Computed values

hexagonal HfZrSbP (space group P-6m2, hexagonal) by DFT (r2SCAN) → theoretical VBM–CBM gap 0.00 eV
monoclinic Sn7STe6 (space group C2/m, monoclinic), using the Pb7STe6 cell parameters by N12-SX → theoretical VBM–CBM gap 0.47 eV
tetragonal Sn2ZrPbO6 (space group P4mm, tetragonal), at p = 5 GPa by DFT-PBEsol → theoretical VBM–CBM gap 1.74 eV
tetragonal Rb2CsNbO4 (space group I-42m, tetragonal), shear strain of +3% between the [001] and [100] directions by M06-SX → theoretical VBM–CBM gap 5.03 eV